DFT results

According to PBEsol+D3, wurtzite-stannite Ag₂ZnSiS₄ (under biaxial strain of -1% in the (001) plane) has a volume of 19.3 Å^3/atom.